DFT results

Within r2SCAN on r2SCAN+rVV10 geometries, a surface Hf atom (bonded to 4 F and 4 O; 2.2 Å below the adsorbate-free surface's top heavy atom) beside intact adsorbed H2O on fluorinated (-111) facet of m-HfO2 (θ_F = 18.3 nm⁻²) (adsorbed at a surface density of 0.76 × 10¹⁴ per cm²) (remark: the surface is metastable, as it has a lower form; a bond of the surface opens) is found to have an initial-state Bader charge of Hf (no core hole) of 2.74 e and a Hf Bader charge (core-hole state, incl. hole charge) of 2.93 e.